Simulation summary

We ran r²SCAN on CNi₆Sc₂ in P4/mmm and found that its width of hyperbolic range is 0.00 eV and its mean interband ε2 from 800 to 2500 nm is 30.
We ran r2SCAN+rVV10 on C₁₈H₈F₁₆I₂N₄ in P1̄ and found that its nearest neighbours (C–H) is 1.08 Å, its nearest neighbours (N–N) is 1.25 Å, its nearest neighbours (C–N) is 1.33 Å, its nearest neighbours (C–F) is 1.34 Å, its nearest neighbours (C–C) is 1.38 Å and its nearest neighbours (C–I) is 2.19 Å.
We ran r²SCAN on LaRu₂Si₂Sr in P4mm and found that its unscreened plasma energy of free electrons is 2.66 eV, its least unscreened plasma energy over polarisations is 2.54 eV, its lowest plasmon is 7.38 eV, its sunlight absorbed by an opaque piece is 54 %, its daylight through a 10 nm film is 32 % and its width of hyperbolic range is 0.00 eV.
We ran r2SCAN+rVV10 on RbAg3Br4 in I-42m and found that its formation energy is -0.78 eV/atom.
We ran r²SCAN on hcp Zn in P63/mmc and found that its permittivity at 633 nm (ε1) is -14 and its permittivity at 633 nm (ε2) is 58.
We ran r²SCAN on CrMn₂V in P4/mmm and found that its reflectance (450 nm) is 47 %, its reflectance (550 nm) is 50 %, its reflectance (633 nm) is 46 % and its reflectance (650 nm) is 46 %.
We ran r2SCAN+U on ZrVO4 in I41md and found that its quadrupole coupling size (V) is 10.1 MHz and its highest NQR line (V) is 1.97 MHz.
We ran r²SCAN on Rh7Pt3 in C2/m and found that its colour CIELAB (L*) is 92, its colour CIELAB (a*) is 0.00, its colour CIELAB (b*) is 3 and its colour CIELAB (C*) is 3.
We ran r²SCAN on NaP₂S₆Sb in P2₁ and found that its r2SCAN gap without the coupling is 2.46 eV.
We ran r²SCAN on Al₂Hf₃Zr in Fmm2 and found that its wavelength (dip in reflectance) is 650 nm and its reflectance (dip in reflectance) is 46 %.
When Tl2CrTi2S6 in P-1 is calculated with r²SCAN, the distance to the next valence band of its spin is 0.60 eV.
We ran r²SCAN on Al₂BiSc₅ in I4/mcm and found that its bulk modulus is 69 GPa.
When BiMg₁₅ in P6̄m2 is calculated with r²SCAN, the mean Bader charge (Bi) is -2.56 e.
When Li3ScU2Se6 in C2/m is calculated with r²SCAN, the site moments (Sc) is 0.13 μB and the site moments (U) is 2.60 μB.
We ran r2SCAN+rVV10 on K4CaU3S12 in Im-3m and found that its energy above hull is 94 meV/atom, its cohesive energy is 4.54 eV/atom, its density is 3.92 g/cm³ and its formation energy with spin-orbit coupling is -1.523 eV/atom.
We ran r²SCAN on SbSnV₆ in Amm2 and found that its magnetisation is 0.024 T and its spin polarisation at Fermi level is -19 %.
When Ga₂InMg in Pmmn is calculated with r²SCAN, the wavelength (dip in reflectance) is 740 nm and the reflectance (dip in reflectance) is 84 %.
We ran r2SCAN+U shifted to the HSE06 gap on CeCrO₆Pb₂ in P2₁/c and found that its calculated onset above band gap is 0.42 eV, its onset of direct absorption at 10 per μm is 2.04 eV, its direct absorption at 589 nm is 12 per μm and its efficiency of an ideal solar cell 0.5 μm thick by direct absorption is 24.0 %.
When GeN₂SnY₄ in P6̄m2 is calculated with r²SCAN, the formation energy is -1.29 eV/atom.
When As₂CaPd₂Sr in P3̄m1 is calculated with r²SCAN, the width of hyperbolic range is 0.67 eV and the mean interband ε2 from 800 to 2500 nm is 8.4.
We ran HSE on ErKMo₂O₈ in Pbcn (remark: 4f levels left out) and found that its calculated least direct gap is 4.98 eV.
When Nb₅Ru₆Ta in Immm is calculated with r²SCAN, the mean Bader basin volume (Ta) is 12.6 Å³, the mean Bader basin volume (Nb) is 13.5 Å³ and the mean Bader basin volume (Ru) is 18.2 Å³.
When CuO₈Pu₂Zn in Cmmm is calculated with r²SCAN, the energy above hull is 70 meV/atom, the cohesive energy is 5.01 eV/atom, the density is 8.50 g/cm³ and the formation energy with spin-orbit coupling is -2.204 eV/atom.
When AcNa₃Sc₂Te₆ in C2/m is calculated with r2SCAN+rVV10, the volume is 31.1 Å³/atom.
When Ge₂HfNi₉ in P4/mmm is calculated with r²SCAN, the colour CIELAB (L*) is 82, the colour CIELAB (a*) is 1, the colour CIELAB (b*) is 8 and the colour CIELAB (C*) is 8.
We ran r²SCAN on AgInSn in Cm and found that its interband ε2 (0.5 eV) is 92, its interband ε2 (0.75 eV) is 90, its interband ε2 (1 eV) is 72, its interband ε2 (1.25 eV) is 51, its interband ε2 (1.5 eV) is 43 and its interband ε2 (2 eV) is 26.
When ZnCo(HPO₃)₂·5H₂O in P1̄ is calculated with HSE, the calculated band gap is 5.05 eV.
We ran r²SCAN on AcO₆PuSc in P3̄1c and found that its volume is 15.7 Å³/atom.
We ran r2SCAN+rVV10 on BaBr₆Rb₂Sr in P2₁/c and found that its formation energy is -2.25 eV/atom.
We ran r²SCAN on ScPd5Ga2 in I4/mmm and found that its shear modulus is 64.7 GPa, its Young's modulus is 171 GPa, its Poisson ratio is 0.32, its density is 9.88 g/cm³, its hydrostatic bulk modulus is 161 GPa and its universal anisotropy index is 0.48.
We ran r²SCAN on Ag₃GeP₇ in P2₁/m and found that its electrons per atom (filled shells, P 3p) is 3.5 and its band centre from the valence band top (filled shells, P 3p) is -4.61 eV.
We ran r²SCAN on In₃IrMg₃Pd₂ in P6̄2m and found that its mean Bader basin volume (Mg) is 6.3 Å³, its mean Bader basin volume (Ir) is 26.3 Å³, its mean Bader basin volume (Pd) is 27.8 Å³ and its mean Bader basin volume (In) is 21.8 Å³.